When K2OsO2Br2Cl2 (Fmmm) is calculated with MS0, the formation enthalpy is -1.3 eV per atom.